We ran r²SCAN on Si-site P at the symmetric tilt grain boundary with (114) boundary plane and [11̄0] tilt axis in C11b WSi₂ (Si substitutional site, 0.7 Å off the boundary plane, 1 solute/0.82 nm²) (remark: not checked against measurements) and found that its segregation energy E_seg (zero: solute substituting in bulk WSi₂, negative: bound) is -0.35 eV.

When the loss of one H atom from adsorbed HCOOH to the Ir(111) surface, leaving HCOO* and H*, at a CO precoverage of 7.8 per nm² (in-plane cell area 1.03 nm²) is calculated with optB88-vdW//rev-vdW-DF2 (remark: the same calculation in rev-vdW-DF2 missed its lab check on clean surfaces' barriers; the layer rearranges into a higher form than its reference, and a lower one may exist), the activation barrier relative to the adsorbed reactant is 0.46 eV, the activation energy of the reverse reaction from the separately adsorbed products is 0.98 eV and the TS energy shift, covered minus clean surface, gas-referenced is 0.28 eV.